Simulation summary

the gas-phase dissociative electron attachment e⁻ + TiCl(OMe) → TiCl⁻ + OCH3 by ωB97M-V//ωB97X-D3(BJ) (remark: not checked against measurements) => thermochemical threshold at 0 K 3.58 eV
carbon (C) [P63/mmc, no. 194], graphitic structure, in shear on (0001) along [2-1-10], other stresses relaxed by r2SCAN+rVV10 => E_strain at shear strain γ = 1.4% 0.0 meV/atom, E_strain at shear strain γ = 3.5% 0.1 meV/atom, E_strain at shear strain γ = 7% 0.5 meV/atom, E_strain at shear strain γ = 8.8% 0.8 meV/atom, E_strain at shear strain γ = 10.1% 1.0 meV/atom, E_strain at shear strain γ = 10.5% 1.1 meV/atom
amorphous In-Ga-Zn oxide (In:Ga:Zn = 2:3:1), O atom (bonded to 1 In and 2 Ga; to 2 In and 1 Ga without the defect; 3.11 Å from the defect) at an O vacancy holding one H (charge +1; as H on metal; the missing O was bonded to 1 In, 2 Ga and 1 Zn; nearest metals Ga at 2.0 Å, Ga at 2.2 Å, Zn at 2.2 Å, In at 2.6 Å and Ga at 2.9 Å) by LAK on r2SCAN geometries (remark: such values missed their lab check; a learned potential made the glass; includes a lasting rearrangement of the glass) => ¹⁷O quadrupolar coupling constant C_Q 4.64 MHz
gaseous Ge(OH)(OiPr), name: hydroxo(isopropoxo)germanium by ωB97M-V//ωB97X-D3(BJ) (remark: not checked against measurements) => vertical ionization energy 9.75 eV, AIE 9.14 eV, EA_adiab 0.14 eV, vertical detachment energy (VDE) of the anion 0.31 eV
gaseous GeMe3(SiMe3) by PBE0-D3(BJ) => permanent electric dipole moment 0.41 D, HOMO energy, E_HOMO -6.77 eV, calculated frontier orbital energy gap 6.47 eV, zero-point correction 580.3 kJ mol⁻¹, S°(298 K) 510 J/(mol K), ω of the strongest IR band (harmonic) 828 1/cm
gallium nitride (GaN), point defect Ga_N, charge 0, spin 1, about C3v symmetry, nucleus: Ga with 4 N at 1.95 to 1.96 Å, 3.73 Å from the atom with the most spin, mean of 3 alike by r2SCAN on HSE06 geometries (remark: the isotropic part lacks core polarization; in a test radical the isotropic part was over 25% off the all-electron value) => A_iso(⁶⁹Ga) -10.4 MHz, anisotropic part (A∥ − a_iso)/2 of the ⁶⁹Ga hyperfine interaction 0.24 MHz
bixbyite indium oxide, point defect C_O, charge +4, C relaxed off the site, like an interstitial beside a vacancy, no free-carrier scattering by r2SCAN + T-matrix and Boltzmann transport (remark: this method missed its lab check on dopants that give free carriers; the defect's scattering is probably a little low; the change in the bonds probably reaches beyond the atoms calculated; rough, as an atom is too loosely held to be harmonic) => lattice heat conductivity for 1 × 10¹⁷ defects per cubic centimetre at 300 K 13.4 W m-1 K-1, phonon heat conductivity for 1 × 10¹⁸ defects per cubic centimetre at 300 K 13.3 W m-1 K-1, κ_lat(300 K) at a defect concentration of 1×10¹⁹ cm⁻³ 12.4 W m-1 K-1, lattice thermal conductivity at 300 K for a defect concentration of 1 × 10²⁰ cm⁻³ 8.58 W m-1 K-1
dissociation of NbOCl into NbO and Cl in the gas phase by B2GP-PLYP-D3(BJ)//ωB97X-D3(BJ) (remark: not checked against measurements) => bond strength (BDE, 0 K) 4.51 eV
reaction CHFBrI(g) + e⁻ → CFBrI⁺(g) + H⁻(g) + e⁻ by ωB97M-V//ωB97X-D3(BJ) (remark: not checked against measurements) => thermochemical threshold at 0 K 11.08 eV
acetone adsorbed on bare Cu(111), coverage 1.14 per nm², intact by rev-vdW-DF2 => shortest O_ads–Cu_surf bond distance 2.11 angstrom
amorphous InGaZnO4, O atom (bonded to 2 In and 1 Ga; to 2 In, 1 Ga and 1 Zn without the defect; 1.80 Å from the defect) at interstitial H (charge +1; as a hydroxyl; nearest metals Zn at 2.5 Å, In at 2.6 Å, Ga at 3.0 Å, In at 3.0 Å and In at 3.2 Å) by HSE06 on r2SCAN geometries (remark: such values missed their lab check; a learned potential made the glass; includes a lasting rearrangement of the glass; the sign means little, as η is near 1) => ¹⁷O quadrupolar coupling constant C_Q 3.86 MHz
the gas-phase dissociative electron attachment e⁻ + ZrH3(SH) → ZrH3 + SH⁻ by ωB97M-V//ωB97X-D3(BJ) (remark: not checked against measurements) => thermochemical threshold at 0 K 1.73 eV
a-MoO3 with 4.1 OH/nm² (Mo native oxide model), butanethiol adsorbed, 1.46 nm² cell by r2SCAN+rVV10 (remark: one patch of a glass that a learned potential made) => minimum S(molecule)–H(surface) distance 2.07 angstrom, adsorbate net charge from Bader analysis 0.14 e
O-covered TiN(111) (1 ML O in the sites the next N layer would occupy), 1/3 of the O carrying H, tricarbonyl(trimethylenemethane)ruthenium adsorbed, 0.93 nm² cell by optB88-vdW//r2SCAN+rVV10 (remark: not checked against measurements) => adsorption energy for molecular (undissociated) adsorption, negative if favorable -0.81 eV
Mo2N [I41/amd], free-standing 0.59 nm diameter [001] nanowire, 18 atoms per repeat, as Mo12N6 by PBEsol on rescaled r2SCAN geometries => Fermi-level density of states D(EF) after broadening (EF lying in the energy gap) 0.0763 states/(eV atom)
surface reaction CHCHC(a) → CHC(a) + CH(a) over Si-terminated PtSi(011) (axes b < a < c) by rev-vdW-DF2 => C···C distance in the TS, breaking bond 2.19 angstrom, ν‡ (magnitude of the imaginary frequency, fixed slab) 516 1/cm, transition-state net Bader charge of the adsorbate -1.63 e, ZPE correction to Ea,fwd -0.12 eV